According to perturbation theory (r2SCAN), In2AsP [P-4m2] has an ε∞ used in AMSET of 11.0.

According to perturbation theory (r2SCAN), PbAl2Te4 [P4/nbm] has an ε∞ used in AMSET of 10.1.